InAl3As2P2 (P3m1, trigonal) | r2SCAN | mean electron effective mass: 0.38 m_e
ZnInPTe (R3m) | PBEsol | mean electron effective mass: 0.05 m_e
PbZrP2O8 (C2/m, monoclinic) | r2SCAN (remark: doubtful) | mean electron effective mass: 1.91 m_e
CAl4F6O (R3m) | LDA (remark: doubtful) | mean electron effective mass: 2.50 m_e
Al5PAs3Sb (Imm2, orthorhombic) | optB86b-vdW (remark: doubtful) | mean electron effective mass: 0.36 m_e
C16H6F4N2O2 (P21/c, monoclinic), 4 GPa | rVV10 (remark: doubtful: two programs disagree under rVV10) | mean electron effective mass: 3.96 m_e
C26H16Te2 (P21/c, monoclinic) | rVV10 (remark: doubtful) | mean electron effective mass: 1.46 m_e
CH4N2Te (P21212, orthorhombic) | rVV10 | mean electron effective mass: 1.21 m_e
In3N2P (Cmc21, orthorhombic) | r2SCAN | mean electron effective mass: 0.05 m_e
Li2BaSnO4 (I-42m) | PBEsol+D3(BJ) | mean electron effective mass: 0.46 m_e
Cs4SrCaMg2Bi4 (Ama2, orthorhombic) | r2SCAN | mean electron effective mass: 0.15 m_e
Al3B2Sb5 (I-4m2, tetragonal) | r2SCAN | mean electron effective mass: 0.27 m_e
urea phase IV (CH4N2O), 1 GPa | HSE06+D3(BJ) (remark: doubtful: it relaxed to a cell whose proportions differ from the given one's by over 8%) | mean electron effective mass: 1.01 m_e
LuScCu2O2Se2 (P4mm, tetragonal), -1.5% [110] uniaxial strain | PBEsol (remark: doubtful) | mean electron effective mass: 0.22 m_e
ScSb3S2Se2Te2 (Cm, monoclinic) | r2SCAN+D3(BJ) | mean electron effective mass: 0.38 m_e
Ge2Sn3ZnO6 (P4mm) | rVV10 | mean electron effective mass: 0.68 m_e
SrPtH4 (Immm, orthorhombic), under +3.38% shear between [001] and [100] | LDA | mean electron effective mass: 0.25 m_e
Mg2AgAlTe4 (I-42m, tetragonal), (100) in-plane biaxial strain of -1.5% | HSE06 | mean electron effective mass: 0.17 m_e
Ge2H6O2S (Cmcm, orthorhombic) | HSE06+D3 | mean electron effective mass: 0.77 m_e
COTe (R3m, rhombohedral), uniaxial strain ∥ [11-20]: +2%, transverse dimensions constant | HSE06+D3 (remark: doubtful) | mean electron effective mass: 1.17 m_e
C3F3BrN2S3 (P21/m, monoclinic), same cell size and shape as C3H3BrN2S3 | rVV10 | mean electron effective mass: 2.54 m_e
Ga2B3N5 (Cm), +1.5% biaxial strain in the (010) plane | PBEsol | mean electron effective mass: 0.44 m_e
Al6Si5 (R-3c, rhombohedral), +1% [0001] uniaxial strain | HSE06 | mean electron effective mass: 0.23 m_e
Cd2Mg4S3Se3 (P3m1, trigonal) | HSE06 | mean electron effective mass: 0.21 m_e